When Ti2BaF10 (C2/c) is calculated with r²SCAN, the EFG tensor eigenvalue V_zz for Ba is 4.31 ×10²¹ V/m², the asymmetry parameter of the electric field gradient at Ba is 0.31, the absolute value of eQV_zz/h at the barium nucleus is 24.6 MHz, the highest Ba NQR frequency is 12.5 MHz, the EFG tensor eigenvalue V_zz for Ti is -3.62 ×10²¹ V/m² and the asymmetry parameter of the electric field gradient at Ti is 0.86. When C3H3NOS2 (P21/c) is calculated with r2SCAN+rVV10, the EFG tensor eigenvalue V_zz for O is -13.8 ×10²¹ V/m², the asymmetry parameter of the electric field gradient at O is 0.26, the absolute value of eQV_zz/h at the oxygen nucleus is 8.54 MHz, the highest O NQR frequency is 2.53 MHz, the EFG tensor eigenvalue V_zz for N is -5.14 ×10²¹ V/m² and the asymmetry parameter of the electric field gradient at N is 0.52. When BiDyTl2Se4 (P2/m) is calculated with r2SCAN+rVV10, the EFG tensor eigenvalue V_zz for Bi is 5.83 ×10²¹ V/m², the asymmetry parameter of the electric field gradient at Bi is 0.45, the absolute value of eQV_zz/h at the bismuth nucleus is 59.5 MHz and the highest Bi NQR frequency is 9.75 MHz. When MoCrTlF6 (C2/c) is calculated with r2SCAN+U, the EFG tensor eigenvalue V_zz for Tl is -8.54 ×10²¹ V/m², the asymmetry parameter of the electric field gradient at Tl is 0.17, the EFG tensor eigenvalue V_zz for Cr is -7.23 ×10²¹ V/m², the asymmetry parameter of the electric field gradient at Cr is 0.24, the absolute value of eQV_zz/h at the chromium nucleus is 26.2 MHz and the highest Cr NQR frequency is 13.2 MHz. We ran r2SCAN+U on PuBaKBr6 (P4_2nm) and found that its EFG tensor eigenvalue V_zz for K is 0.39 ×10²¹ V/m², its asymmetry parameter of the electric field gradient at K is 0.00, its absolute value of eQV_zz/h at the potassium nucleus is 0.563 MHz, its highest K NQR frequency is 0.282 MHz, its EFG tensor eigenvalue V_zz for Ba is 3.05 ×10²¹ V/m² and its asymmetry parameter of the electric field gradient at Ba is 0.57. When Ag2Ni2AsO6 (C2/m) is calculated with r2SCAN+U, the EFG tensor eigenvalue V_zz for As is -7.68 ×10²¹ V/m², the asymmetry parameter of the electric field gradient at As is 0.30, the absolute value of eQV_zz/h at the arsenic nucleus is 57.7 MHz and the highest As NQR frequency is 29.3 MHz. We ran r2SCAN+rVV10 on Au3Rb2CsP2 (R-3m) and found that its EFG tensor eigenvalue V_zz for Cs is -8.71 ×10²¹ V/m², its asymmetry parameter of the electric field gradient at Cs is 0.00, its absolute value of eQV_zz/h at the cesium nucleus is 0.722 MHz, its highest Cs NQR frequency is 0.155 MHz, its EFG tensor eigenvalue V_zz for Rb is 0.67 ×10²¹ V/m² and its asymmetry parameter of the electric field gradient at Rb is 0.00. When NbSeS (P-3m1) is calculated with r2SCAN+rVV10, the EFG tensor eigenvalue V_zz for S is -2.35 ×10²¹ V/m², the asymmetry parameter of the electric field gradient at S is 0.00, the absolute value of eQV_zz/h at the sulfur nucleus is 3.95 MHz and the highest S NQR frequency is 1.98 MHz. We ran r²SCAN on NiY2 (Pnma) and found that its EFG tensor eigenvalue V_zz for Ni is 4.74 ×10²¹ V/m², its asymmetry parameter of the electric field gradient at Ni is 0.07, its absolute value of eQV_zz/h at the nickel nucleus is 18.6 MHz and its highest Ni NQR frequency is 9.30 MHz. When MnCo5Se8 (F-43m) is calculated with r²SCAN, the EFG tensor eigenvalue V_zz for Mn is 0.00 ×10²¹ V/m². We ran r²SCAN on Zn2AgBa (Pmmn) and found that its EFG tensor eigenvalue V_zz for Ba is 5.42 ×10²¹ V/m², its asymmetry parameter of the electric field gradient at Ba is 0.98, its absolute value of eQV_zz/h at the barium nucleus is 31.0 MHz, its highest Ba NQR frequency is 17.8 MHz, its EFG tensor eigenvalue V_zz for Ag is 7.54 ×10²¹ V/m² and its asymmetry parameter of the electric field gradient at Ag is 0.12. We ran r²SCAN on Ir2RhRuLa6 (R3) and found that its EFG tensor eigenvalue V_zz for Ru is -6.02 ×10²¹ V/m², its asymmetry parameter of the electric field gradient at Ru is 0.00, its absolute value of eQV_zz/h at the ruthenium nucleus is 67.0 MHz, its highest Ru NQR frequency is 20.1 MHz, its EFG tensor eigenvalue V_zz for Rh is -6.28 ×10²¹ V/m² and its asymmetry parameter of the electric field gradient at Rh is 0.00. When Al2CuIr2Ti2Mg (P-4m2) is calculated with r²SCAN, the EFG tensor eigenvalue V_zz for Al is -0.24 ×10²¹ V/m², the asymmetry parameter of the electric field gradient at Al is 0.47, the absolute value of eQV_zz/h at the aluminum nucleus is 0.854 MHz and the highest Al NQR frequency is 0.246 MHz. When GdKFr2I6 (Fm-3m) is calculated with r2SCAN+rVV10, the EFG tensor eigenvalue V_zz for Fr is 0.00 ×10²¹ V/m², the EFG tensor eigenvalue V_zz for K is 0.00 ×10²¹ V/m², the EFG tensor eigenvalue V_zz for Gd is 0.00 ×10²¹ V/m², the EFG tensor eigenvalue V_zz for I is 9.17 ×10²¹ V/m², the asymmetry parameter of the electric field gradient at I is 0.00 and the absolute value of eQV_zz/h at the iodine nucleus is 153 MHz. When CuSeO3 (C2/m) is calculated with r2SCAN+U+rVV10, the EFG tensor eigenvalue V_zz for Cu is -8.78 ×10²¹ V/m², the asymmetry parameter of the electric field gradient at Cu is 0.11, the absolute value of eQV_zz/h at the copper nucleus is 46.7 MHz, the highest Cu NQR frequency is 23.4 MHz, the EFG tensor eigenvalue V_zz for Se is -37.5 ×10²¹ V/m² and the asymmetry parameter of the electric field gradient at Se is 0.14. We ran r²SCAN on MgIn2 (C2/m) and found that its EFG tensor eigenvalue V_zz for Mg is 0.43 ×10²¹ V/m², its asymmetry parameter of the electric field gradient at Mg is 0.01, its absolute value of eQV_zz/h at the magnesium nucleus is 2.08 MHz and its highest Mg NQR frequency is 0.624 MHz.